## rock-salt barium telluride, (110) surface, d_slab = 7.5 Å
PBE+D3 results
ionization potential: 3.0 eV
expt.: BaTe (cubic, Fm-3m): ionisation energy = 4.8 eV (298 K, photoelectric threshold)